First-principles data

| Crystal | System | Theory | Remark | Result |
|---|---|---|---|---|
| gaseous GeBr3I | name: tribromoiodogermane | binary-encounter-Bethe (BEB) theory on Hartree-Fock orbitals with an ωB97M-V threshold | this method missed its lab check | peak total electron-impact ionization cross section 19.3 Å² |
| gaseous Ti(OMe) | name: methoxotitanium | binary-encounter-Bethe (BEB) theory on G0W0 levels//ωB97X-D3(BJ) | not checked against measurements; a ground state's spin is unsure | peak total electron-impact ionization cross section 10.4 Å²; electron energy at the peak of the ionization cross section 71 eV |
| gaseous ZnPh | name: phenylzinc | binary-encounter-Bethe (BEB) theory on G0W0 levels//ωB97X-D3(BJ) | this method missed its lab check | peak total electron-impact ionization cross section 17.5 Å² |
| gaseous SiMe3(OCH2CF3) | name: trimethyl(2,2,2-trifluoroethoxy)silane | binary-encounter-Bethe (BEB) theory on G0W0 levels//ωB97X-D3(BJ) | this method missed its lab check | peak total electron-impact ionization cross section 21.1 Å² |